Calculated properties

gas-phase reaction Ir(MeCp)(C4H6) → Ir(MeCp) + butadiene, C4H6: butadiene by CCSD(T)//PBE0-D3(BJ) (remark: not checked against measurements) -> BDE at 298 K 465.4 kJ/mol
the gas-phase reaction InMe2(OSiH3) → InMe(OSiH3) + Me by ωB97M-V//PBE0-D3(BJ) in PySCF (remark: not checked against measurements) -> BDE at 298 K 265.4 kJ/mol
the gas-phase reaction La(iBu)Cl2 → LaCl2 + iBu by CCSD(T)//PBE0-D3(BJ) (remark: not checked against measurements) -> BDE at 298 K 278.4 kJ/mol
gas-phase reaction ZnMeBr → ZnBr + Me by ωB97M-V//PBE0-D3(BJ) (remark: this method missed its lab check) -> BDE at 298 K 311.1 kJ/mol, Δ_rG (298 K, 1 bar) 266 kJ/mol, Δ_rG (500 K, 1 bar) 235 kJ/mol, Δ_rG (700 K, 1 bar) 204 kJ/mol
gas-phase reaction Ge(EtCp)2 → Ge(EtCp) + EtCp by r2SCAN-D4//PBE0-D3(BJ) (remark: not checked against measurements) -> BDE at 298 K 246.9 kJ/mol
gas-phase reaction Ru(Me-amd)2(CO)2 → Ru(Me-amd)(CO)2 + Me-amd, Me-amd: N,N'-dimethylacetamidinato by ωB97M(2)//PBE0-D3(BJ) (remark: not checked against measurements) -> BDE at 298 K 330.3 kJ/mol
gas-phase reaction InCl3(CO) → InCl3 + CO by CCSD(T)//PBE0-D3(BJ) -> BDE at 298 K 31.5 kJ/mol
gas-phase reaction SnCl4(NH2Me) → SnCl4 + MeNH2 by CCSD(T)//PBE0-D3(BJ) (remark: not checked against measurements) -> BDE at 298 K 76.2 kJ/mol